Computed values

With GGA-PBE, we obtain for Co4N (Pm-3m) (+3.38% shear strain between [001] and [110]) a net spin moment of 1.27 μB per atom.
In the lab, unstrained Ni0.75Pt0.25 (alloy) shows a saturation moment per atom of 0.44 μB. With GGA-PBEsol, we obtain for Ni3Pt (Cmmm) ([010]–[100] shear strain: +3%) a net spin moment of 0.54 μB per atom.